Calculated properties

According to DFT (r2SCAN), the F-decorated V_O near the interface between Al2SiO5 and GaN(0001) (Ga-face (0001) GaN/a-Al2SiO5 interface 1, 0.8 Å into the Al2SiO5) (remark: one site in one model; a lower structure may be missing; not checked against measurements) has an E_b,F (positive if bound) w.r.t. interstitial F 2.7 Å into amorphous Al2SiO5 at E_F = E_V(GaN) of 1.93 eV and an E_B for F relative to F_i 2.7 Å into a-Al2SiO5 (E_F at GaN midgap, E_B > 0 bound) of 1.93 eV.